- Ru(10-11) with subsurface interstitial N, most favorable subsurface site in the 2.15–4.3 Å depth range for the most weakly adsorbed atom at a coverage of 4.5 N atoms per nm² (3 per supercell), the rest left on the surface: rev-vdW-DF2 vertical position of N above the clean surface's outermost atoms -3.11 Å, d_min(N–Ru) 1.99 Å, distance d_N–N to the nearest neighbouring N of the overlayer 4.23 Å, partial charge on N from Bader analysis -1.03 e